Relaxed structures from a DFT study of the aqueous cleavage of the Si-O bond of Si(OH)3-OH by OH⁻ with N(CH3)4⁺; 3 further explicit waters, its parts already together

They can include metastable forms and fragments. Learned potentials proposed many of the starting structures.

The reactants' complex (4 C, 23 H, 1 N, 8 O and 1 Si atoms, singlet), relaxed in B3LYP-D4 in a continuum of water:
37
pbc="F F F"
O 0.267 -2.032 -2.119
Si -1.244 -1.473 -1.748
O -2.297 -2.293 -2.757
O -1.587 -2.107 -0.261
O -1.39 0.106 -1.851
O -2.584 1.5 -0.014
C 1.824 -0.967 1.223
N 1.212 0.314 1.705
C 2.11 0.945 2.725
C -0.123 0.026 2.323
C 1.033 1.248 0.546
O 0.408 1.719 -2.786
O 2.293 -0.194 -2.429
O -3.509 -0.757 1.176
H 1.001 -1.377 -2.199
H -2.29 -2.014 -3.684
H -2.32 -1.683 0.246
H -1.891 1.886 0.541
H -2.09 0.973 -0.728
H 1.932 -1.644 2.078
H 2.804 -0.74 0.786
H 1.164 -1.406 0.467
H 1.643 1.874 3.073
H 2.236 0.244 3.559
H 3.077 1.157 2.254
H 0.027 -0.64 3.181
H -0.568 0.974 2.648
H -0.756 -0.455 1.571
H 2.015 1.439 0.099
H 0.365 0.776 -0.181
H 0.593 2.181 0.918
H -0.321 1.092 -2.453
H 0.185 1.909 -3.709
H 2.762 -0.376 -3.256
H 1.696 0.573 -2.632
H -3.256 0.128 0.802
H -4.421 -0.906 0.886

The products' complex (4 C, 23 H, 1 N, 8 O and 1 Si atoms, singlet), relaxed in B3LYP-D4 in a continuum of water:
37
pbc="F F F"
O 2.267 -1.297 -0.704
Si 1.271 -0.905 -1.967
O 2.134 -1.133 -3.382
O 0.112 -2.08 -1.892
O -1.667 1.252 -2.69
O 1.741 2.411 -0.424
C 0.542 0.137 2.165
N -0.916 -0.129 1.936
C -1.416 0.751 0.83
C -1.681 0.158 3.192
C -1.105 -1.566 1.551
O 3.79 0.774 0.272
O 0.725 0.584 -1.956
O -2.495 -1.275 -2.179
H 2.884 -0.593 -0.389
H 2.541 -2.004 -3.502
H -0.83 -1.811 -2.021
H -1.99 1.888 -2.035
H 1.99 3.149 -0.999
H 0.884 -0.497 2.991
H 1.087 -0.104 1.247
H 0.666 1.196 2.418
H -1.295 1.797 1.138
H -2.474 0.524 0.656
H -0.825 0.55 -0.07
H -2.744 -0.03 3.003
H -1.311 -0.502 3.985
H -1.521 1.208 3.463
H -0.556 -1.752 0.621
H -0.718 -2.197 2.359
H -2.176 -1.747 1.402
H 3.123 1.472 0.035
H 4.579 0.988 -0.248
H -0.72 1.021 -2.399
H 1.33 1.715 -1.041
H -2.31 -0.321 -2.392
H -2.917 -1.635 -2.973

An intermediate (4 C, 23 H, 1 N, 8 O and 1 Si atoms, singlet), relaxed in B3LYP-D4 in a continuum of water:
37
pbc="F F F"
O -4.018 0.881 0.99
Si -2.438 0.639 0.424
O -1.202 0.723 1.586
O -2.15 0.353 -1.219
O -2.276 2.377 0.115
O -2.547 -1.128 0.671
C 2.113 -0.925 0.675
N 1.8 -1.064 -0.785
C 3.005 -1.585 -1.508
C 0.657 -2.019 -0.962
C 1.422 0.276 -1.342
O -0.849 -2.149 2.428
O 0.882 2.538 1.535
O -0.077 3.429 -1.002
H -4.417 0.053 1.293
H -0.951 -0.128 1.986
H -2.068 1.167 -1.736
H -2.441 2.921 0.898
H -2.835 -1.613 -0.113
H 2.951 -0.227 0.785
H 2.381 -1.913 1.068
H 1.225 -0.539 1.184
H 3.828 -0.874 -1.372
H 3.269 -2.561 -1.084
H 2.756 -1.684 -2.571
H 0.952 -2.991 -0.551
H 0.441 -2.105 -2.033
H -0.214 -1.625 -0.428
H 0.535 0.634 -0.813
H 1.206 0.16 -2.411
H 2.261 0.965 -1.192
H -1.542 -1.921 1.749
H -1.346 -2.335 3.238
H 0.15 1.879 1.591
H 0.719 2.966 0.669
H -0.255 4.371 -1.135
H -0.925 3.054 -0.629
